Simulation summary

hybrid DFT (HSE06) run on RbCrS2O8 (P-3), +3.6% shear strain between [0001] and [1-100] finished: highest spin magnetic moment among all atomic sites = 2.849 Bohr magnetons, energy relative to the unstrained structure = 1.152 meV per atom, σ_shear = 0.700 GPa
PBEsol+U run on CsMnBr3 (Pm-3m) finished: highest spin magnetic moment among all atomic sites = 4.612 Bohr magnetons [expt.: CsMnBr3 (CsNiCl3 type, P63/mmc): ordered moment = 3.5 μB (for Mn, 4.5 K)]
DFT (PBEsol) run on VGdO4 (P2/c), constrained to the GdTaO4 lattice finished: highest spin magnetic moment among all atomic sites = 6.881 Bohr magnetons
rev-vdW-DF2 run on PtMnSe4 (C2/m) finished: highest spin magnetic moment among all atomic sites = 2.801 Bohr magnetons